First-principles data

| Formula | Space group | System | Functional | Result |
|---|---|---|---|---|
| hexagonal titanium molybdenum nitride (TiMo₇N₈) | P6̄m2 | - | DFT-r2SCAN | lattice constant a 2.844 Å; lattice constant c 22.70 Å |
| α-AgGaO2 | R-3m | Pd substituting for Ga, 1 in 7 | DFT-r2SCAN | substitution energy 4.49 eV |